Simulation summary

Within HSE06 (partly with r²SCAN force constants) + T-matrix and Boltzmann transport, Au on C's site in 4H-SiC in P63mc (4H polytype, hexagonal (h) C site, charge +1, no free-carrier scattering, 1e20 defects/cm³) (remark: the same calculation in r2SCAN missed its lab check on dopants that give free carriers; from a small supercell, whose images affect the defect strongly) is found to have an average inverse relaxation time for phonon-defect scattering at 2 THz (mass term only) of 5.2 ns⁻¹, an average inverse relaxation time for phonon-defect scattering at 3 THz (mass term only) of 70 ns⁻¹, an average inverse relaxation time for phonon-defect scattering at 4 THz (mass term only) of 840 ns⁻¹, an average inverse relaxation time for phonon-defect scattering at 6 THz (mass term only) of 130 ns⁻¹, an average inverse relaxation time for phonon-defect scattering at 8 THz (mass term only) of 63 ns⁻¹ and an average inverse relaxation time for phonon-defect scattering at 12 THz (mass term only) of 80 ns⁻¹.